Computed values

compound; system; theory; remark; harmonic-oscillator adsorption free energy at 10 Pa, 200 °C [eV]; harmonic-oscillator adsorption free energy at 10 Pa, 300 °C [eV]; harmonic-oscillator adsorption free energy at 10 Pa, 400 °C [eV]
C2H2 on the (211) surface of iridium; -; rev-vdW-DF2; this method missed its lab check on binding energies; -2.13; -1.86; -1.60
AlH2(CH2CHCH2) on Al/Co-terminated CoAl(110); -; RPBE//rev-vdW-DF2; "the same calculation in rev-vdW-DF2 missed its lab check on binding energies; some starts fell apart, so it may be short-lived"; -1.54; -1.28; -1.04
RhH(PF3)4 on the (111) surface of rhodium; -; optB88-vdW//rev-vdW-DF2; "the same calculation in rev-vdW-DF2 missed its lab check on binding energies; an adsorbed state has a lower form, perhaps behind a barrier"; 0.23; 0.55; 0.86
AlCl2F/Al3Ti(110) (Al-terminated); -; r2SCAN+rVV10//rev-vdW-DF2; the same calculation in rev-vdW-DF2 missed its lab check on binding energies; -0.99; -0.73; -0.47
CO/t-WSi2(112) (Si-terminated); -; RPBE//rev-vdW-DF2; the same calculation in rev-vdW-DF2 missed its lab check on binding energies; 0.78; 1.01; 1.25
SiClI3/TaSi2(10-12) (Si-terminated); -; rev-vdW-DF2; this method missed its lab check on binding energies; 0.62; 0.89; 1.15
SiCl2I2 adsorbed on Si-terminated IrSi(011) (axes b < a < c); -; rev-vdW-DF2; this method missed its lab check on binding energies; 0.49; 0.74; 1.00
SiCl3CH2CHCH2 adsorbed on Ni-terminated δ-Ni2Si(100) (axes b < a < c); -; rev-vdW-DF2; this method missed its lab check on binding energies; -0.26; 0.04; 0.33
AlH2(acac) adsorbed on Al/Sc-terminated Al3Sc(111); acac: acetylacetonate; optB88-vdW//rev-vdW-DF2; the same calculation in rev-vdW-DF2 missed its lab check on binding energies; -0.36; -0.04; 0.27
SiBr2 on the (111) surface of molybdenum; -; optB88-vdW//rev-vdW-DF2; the same calculation in rev-vdW-DF2 missed its lab check on binding energies; -2.39; -2.13; -1.88
MeCpH adsorbed on Pt(111); MeCpH: 1-methylcyclopentadiene; rev-vdW-DF2; this method missed its lab check on binding energies; -0.93; -0.63; -0.32
RuCp2 adsorbed on Ru(0001); -; r2SCAN+rVV10//rev-vdW-DF2; the same calculation in rev-vdW-DF2 missed its lab check on binding energies; -0.29; -0.05; 0.19